Calculated properties

AM05 run on WNi2(10-10) [P6/mmm, hexagonal], thickness t = 7.0 Å finished: WF = 4.6 eV
TM run on Ba2SrFe2PbO9 [P-3m1, trigonal] finished: net magnetization = 0.5 μ_B/atom
PBEsol run on CN, (010) thin film, approximately 11 Å thick finished: theoretical VBM–CBM gap = 0.0 eV
rev-vdW-DF2 run on Hf3TaNb2C6(010) [C2/m, monoclinic], thickness t = 9.6 Å finished: density of states N(E) averaged over approximately EF ± 0.2 eV = 0.357 states/eV per atom
BEEF-vdW run on ordered ZrNBr0.25Cl0.25I0.5 [Fmm2, orthorhombic] (remark: doubtful: it includes the strain energy of another functional's geometry) finished: heat of formation = -1.6 eV atom⁻¹
PBEsol run on HfSnS2Te2 [Cm, monoclinic], neutral V(Sn) defect (next to 2 S and 4 Te), periodic cell with 36 atoms finished: density of states N(E) averaged over approximately EF ± 0.4 eV = 0.305 states/eV per atom
rVV10 run on WOF3 [Cmcm, orthorhombic], 2D slab, 2-layer finished: cleavage energy = 0.4 J/m2
PBEsol run on Co2AgCu [I4/mmm, tetragonal] finished: B0 = 176 GPa
PBEsol run on Ti2TaMn [P4/mmm], (110) surface, 16.8 Å film finished: WF = 4.5 eV
PET-OMAD-S+D3(BJ) (machine-learned potential) run on Ba2PdTe [Imma, orthorhombic] finished: isotropic shear modulus μ (Hill approximation) = 14.85 GPa, isotropic Young's modulus in the Voigt–Reuss–Hill (VRH) scheme = 39.34 GPa, maximum zone-centre phonon frequency ω_max of the modelled cell = 141.9 1/cm, Poisson's ratio (Hill) = 0.325, polycrystalline longitudinal elastic wave velocity vl = 3.113 km/s, polycrystalline transverse sound velocity = 1.587 km/s
r2SCAN+SOC run on Pb7SnSe8 [P-1], neutral Pb vacancy (site 3 of 4), 32-atom cell, from the pure elements (remark: doubtful: it includes the strain energy of another functional's geometry) finished: energy of formation = 1.2 eV
PBEsol run on MgAg8Sn2 [P-1], neutral Ag vacancy (site 1 of 4), 33-atom cell finished: density of states N(E) averaged over approximately EF ± 0.4 eV = 0.287 states/eV per atom
HSE06 run on Sr2YCu3O6(101) [P4/mmm, tetragonal], thickness t = 10.7 Å finished: theoretical VBM–CBM gap = 0.0 eV
PBEsol run on LaCuAuGe2(100) [I-4m2, tetragonal], thickness t = 6.4 Å finished: surface energy = 1.3 J/m2
r2SCAN run on Ni3Fe [R-3m], (11-20) surface, 7.4 Å film finished: net magnetization = 1.3 μ_B/atom
EAM (force field) run on WCo(11-20) [R-3m, rhombohedral], thickness t = 5.4 Å finished: surface energy = 2.5 J/m2
SevenNet-0 (machine-learned potential) run on CsRu2AsP [Cmcm, orthorhombic] finished: isotropic shear modulus μ (Hill approximation) = 17.41 GPa, isotropic Young's modulus in the Voigt–Reuss–Hill (VRH) scheme = 46.13 GPa, maximum zone-centre phonon frequency ω_max of the modelled cell = 323.8 1/cm, CsRu2As2–CsRu2P2 mixing energy (I4/mmm endmembers as reference) = 11.97 meV/atom, Poisson's ratio (Hill) = 0.325, polycrystalline longitudinal elastic wave velocity vl = 3.323 km/s
TM run on IrSbP(010) [P21/c, monoclinic], thickness t = 9.3 Å finished: WF = 4.9 eV
r2SCAN+D3(BJ)-ATM+SOC run on Hf2CuZn6 [P-3m1], (10-10) surface, 9.2 Å film finished: WF = 4.0 eV
LDA run on WMn2Si [P4/mmm, tetragonal], Al(Si) defect, substituted fraction x = 1/8 (remark: doubtful) finished: M_tot per cell = 0.004 μ_B, largest atomic spin magnetic moment = 0.000 μ_B
r2SCAN+rVV10 run on D03 trimanganese silicide, Li(Si) defect, substituted fraction x = 1/8 (remark: doubtful: the cells may be in different spin or electronic states, so their differences needn't come from the stated change) finished: density of states N(E) averaged over approximately EF ± 0.4 eV = 0.650 states/eV per atom, DOS spin polarization near EF = 34.42 %, M_tot per cell = 53.56 μ_B, largest atomic spin magnetic moment = 3.197 μ_B
HSE06 run on AcBr2I [Cmcm], (100) surface, 9.6 Å film finished: CBM depth below vacuum = 2.7 eV
r2SCAN+rVV10 run on Co2AlSi2 [P-3m1], Ga substituting for Si, 1 in 18 finished: energy of substitution = 0.6 eV
HSE06 run on MgAg2SiSSe3 [Cm, monoclinic], Cl(Se) defect (site 1 of 2), substituted fraction x = 1/12 finished: theoretical largest energy gap near the Fermi level = 1.116 eV, theoretical ε(lowest unoccupied) − ε(highest occupied) = 1.116 eV, M_tot per cell = 1 μ_B, largest atomic spin magnetic moment = 0.254 μ_B